First-principles data

MACE-MPA-0 (machine-learned potential) gives an In-on-Sn substitution (InSn) in Pb3SnS4 in P4/mmm (1-in-4 replacement) a substitution energy of 0.16 eV. LDA gives a Sr-on-Y substitution (SrY) in YRu3B2 in Cmmm (doped at 1 in 6, biaxially strained by -1.6% in the (10-10) plane) a substitution energy of 1.82 eV. WC gives a Cd-on-Li substitution (CdLi) in LiCl (lithium chloride) in R-3m (doped at 1 in 16, biaxially strained by +1% in the (111) plane) (remark: doubtful: it includes the strain energy of another functional's geometry) a substitution energy of 4.20 eV. LDA gives a Ge-on-Al substitution (GeAl) in cubic Laves phase yttrium dialuminide (1-in-16 replacement) a substitution energy of -0.19 eV. PET-OMAD-S (machine-learned potential) gives an As-on-Si substitution (AsSi) in NiSi2 (nickel disilicide) in Immm (doped at 1 in 16, biaxially strained by +2% in the (110) plane) a substitution energy of 0.83 eV. PBE gives a Mg-on-Na substitution (MgNa) in NaMnO2 (sodium manganese(III) oxide) in P2/c (1-in-8 replacement) a substitution energy of -0.20 eV. PBE gives an As-on-Se substitution (AsSe) in Pb4S2SeTe in R3m (1-in-4 replacement) a substitution energy of 1.61 eV. LDA gives a Ca-on-K substitution (CaK) (10-fold site) in K4CdAs2 in R-3m (1-in-16 replacement) (remark: doubtful: it includes the strain energy of another functional's geometry) a substitution energy of -0.18 eV. PET-OMat-S (machine-learned potential) predicts that a Sn-on-Ga substitution (SnGa) in GaAl3N4 in P-42m (doped at 1 in 4, biaxially strained by -3% in the (001) plane) has a substitution energy of 2.37 eV. LDA gives an As-on-S substitution (AsS) in rock-salt lead sulphide (1-in-16 replacement) a substitution energy of 1.61 eV. PBE predicts that a Hf-on-Ti substitution (HfTi) in Ti2CN in R-3m (1-in-14 replacement) has a substitution energy of 0.12 eV. PBEsol predicts that a Si-on-P substitution (SiP) in Al2NP in R3m (1-in-7 replacement) (remark: doubtful) has a substitution energy of 2.18 eV.